At the r²SCAN level, a free-standing (0001) slab, 0.64 nm thick, of hexagonal elemental ruthenium (Ru) in P63/mmc, #194 (3 atomic layers thick, top surface covered by an ordered fluorine overlayer at 7.9 atoms nm⁻²) shows a height of F above the film's highest atom of 1.66 Å and a shortest distance from adsorbed F to Ru of 2.09 Å.
According to r²SCAN, a free-standing (111) slab, 0.66 nm thick, of cubic elemental rhodium (Rh) in Fm-3m, #225 (3 atomic layers thick, top surface covered by an ordered fluorine overlayer at 8 atoms nm⁻²) has a height of F above the film's highest atom of 1.60 Å and a shortest distance from adsorbed F to Rh of 2.10 Å.